{"compound": "hexagonal Mo3S6Se2W", "space_group": "P-6m2", "method": "r2SCAN+rVV10", "number of electrons in occupied 3p states per S atom": 4.3, "occupied S 3p band centre relative to the VBM [eV]": -4.05}
{"compound": "LaCo2In5", "space_group": "Immm", "method": "r2SCAN", "B0 [GPa]": 69}
{"compound": "tetragonal F8K2NaPu", "space_group": "I4/mmm", "method": "r2SCAN", "volume per atom [Å³/atom]": 15}
{"compound": "Na2PmSmS4", "space_group": "P2/m", "method": "r2SCAN", "volume per atom [Å³/atom]": 24}
{"compound": "monoclinic AgS3Ta", "space_group": "P21/m", "method": "HSE06", "computed minimum vertical gap between the valence and conduction bands [eV]": 0.71, "computed band gap in the presence of spin-orbit coupling [eV]": 0.73, "computed direct gap Eg,dir with spin-orbit coupling included [eV]": 0.73}
{"compound": "orthorhombic Cl5La3O4Ti", "space_group": "Pnma", "method": "r2SCAN", "volume per atom [Å³/atom]": 19}
{"compound": "monoclinic FeMo2W8", "space_group": "C2/m", "method": "r2SCAN", "W 5d partial density of states at the Fermi level per eV per W atom": 0.33, "Mo 4d partial density of states at the Fermi level per eV per Mo atom": 0.38, "Fe 3d partial density of states at the Fermi level per eV per Fe atom": 0.41}
{"compound": "LaSi3", "space_group": "P63/mmc", "method": "r2SCAN", "plasma frequency [eV]": 6.24, "Fermi velocity vF (rms) [×10⁵ m/s]": 9.16, "product of resistivity and mean free path [×10⁻¹⁶ Ω m²]": 12.4, "ωp,min [eV]": 3.93, "largest intraband plasma frequency [eV]": 9.27, "resistivity scaling figure of merit ρλ for the best axis [×10⁻¹⁶ Ω m²]": 6.19}
{"compound": "trigonal GdRb2TbTe4", "space_group": "P-3m1", "method": "r2SCAN+rVV10", "M_tot (excl. Tb 4f) [μB per formula unit]": 0.00}
{"compound": "hexagonal BaN2Th", "space_group": "P63/mmc", "method": "r2SCAN", "computed bandgap [eV]": 0.7}
{"compound": "cubic HfMnRu2", "space_group": "Fm-3m", "method": "r2SCAN", "E_f [eV atom⁻¹]": -0.4}
{"compound": "monoclinic F8HfMn2", "space_group": "C2/m", "method": "r2SCAN+SOC", "magnetocrystalline anisotropy K [MJ/m³]": 0.079, "E_MCA [meV per magnetic atom]": 0.035}
{"compound": "tetragonal AuPd4Y5", "space_group": "P4/mmm", "method": "r2SCAN", "hyperbolic bandwidth [eV]": 0.00, "mean interband ε″ (800–2500 nm)": 11}
{"compound": "hexagonal CuInSc", "space_group": "P-6m2", "method": "r2SCAN", "real dielectric function ε1(633 nm)": -5.3, "ε2 at 633 nm": 12}
{"compound": "orthorhombic AgCaGe", "space_group": "Pnma", "method": "r2SCAN", "number of electrons in occupied 4d states per Ag atom": 9.8, "DOS-weighted average of E − EF over occupied Ag 4d states [eV]": -5.24, "number of electrons in occupied 4s states per Ge atom": 1.6, "DOS-weighted average of E − EF over occupied Ge 4s states [eV]": -8.45, "number of electrons in occupied 4p states per Ge atom": 3.7, "DOS-weighted average of E − EF over occupied Ge 4p states [eV]": -2.35}
{"compound": "orthorhombic CaO6V2", "space_group": "C222", "method": "r2SCAN", "average net Bader charge per Ca atom [e]": 1.68, "average net Bader charge per V atom [e]": 2.27, "average net Bader charge per O atom [e]": -1.04}
{"compound": "tetragonal In2MgTe4", "space_group": "I-42m", "method": "r2SCAN+rVV10", "occupied Te 5p band centre relative to the VBM [eV]": -1.94}
{"compound": "monoclinic Bi3O7Tc", "space_group": "P21", "method": "r2SCAN", "volume per atom [Å³/atom]": 14}
{"compound": "orthorhombic Lu2Mo3O12", "space_group": "Pbcn", "method": "r2SCAN", "nearest-neighbour bond length d(Mo–O) [Å]": 1.76, "nearest-neighbour bond length d(Lu–O) [Å]": 2.18}
{"compound": "monoclinic HfMnTi4", "space_group": "C2/m", "method": "r2SCAN", "mean interband ε″ (800–2500 nm)": 42}
{"compound": "rhombohedral Na4NpSc3Se8", "space_group": "R-3m", "method": "r2SCAN", "computed band gap in the presence of spin-orbit coupling [eV]": 0.52}
{"compound": "C15 Rh2Yb", "method": "r2SCAN", "number of electrons in occupied 5d states per Yb atom": 1.9, "DOS-weighted average of E − EF over occupied Yb 5d states [eV]": -2.57, "number of electrons in occupied 4f states per Yb atom": 13.5, "DOS-weighted average of E − EF over occupied Yb 4f states [eV]": -0.95, "number of electrons in occupied 4d states per Rh atom": 8.3, "DOS-weighted average of E − EF over occupied Rh 4d states [eV]": -2.43}
{"compound": "tetragonal Ba2NpS2Se2", "space_group": "I4/mmm", "system": "Np-237 Mossbauer data", "method": "r2SCAN+rVV10", "Np isomer shift relative to NpAl2 [mm/s]": -7}
{"compound": "monoclinic FMoNb15O40", "space_group": "C2", "method": "r2SCAN", "average net Bader charge per Nb atom [e]": 2.91, "average net Bader charge per Mo atom [e]": 2.77, "average net Bader charge per O atom [e]": -1.14, "average net Bader charge per F atom [e]": -0.71}